Al substituting for Ti at the (131) twin boundary in C54 TiSi₂, 2.74 solute atoms per square nanometre, a-axis shortest, c-axis longest | r2SCAN | nearest-neighbour Al–Si spacing (minimum): 2.53 Å | nearest-neighbour Al–Ti spacing (minimum): 2.97 Å | q_Bader(Al solute): 1.77 e | expansion normal to the boundary relative to the clean boundary: 0.07 Å
Si₂Cl₆(ads) → SiCl₂SiCl₃(ads) + Cl(ads) on Si-terminated tetragonal MoSi₂(112), N(CH₃)₂-precovered at 3.2 nm⁻², periodic surface cell of 1.24 square nanometres | rev-vdW-DF2 (remark: this method missed its lab check on clean surfaces' barriers; the barrier may be too low, as DFT didn't follow the whole path) | forward activation barrier from the adsorbed reactant: 0.87 eV | TS energy vs. gas-phase reactant: 0.29 eV
a-HfOF₂, reaction Hf(C2H5)2* + 2 F* → Hf vacancy + HfF2(C2H5)2(g) at a top Hf atom (originally bonded to 6 F), in-plane supercell area: 1.39 nm2 | ωB97M-V//r²SCAN+rVV10 (remark: not checked against measurements; one site of one small amorphous model) | desorption energy (E_des) of the etch product: 3.31 eV
Rh_Pt in the outermost atomic layer of Pt(111) | rev-vdW-DF2 (remark: this method missed its lab check on pure metals) | substitution energy E_sub (Rh on the Pt site, elemental solid reference states): 0.33 eV | segregation energy relative to the equivalent site 4.6 Å below the surface (negative if this site is favored): 0.38 eV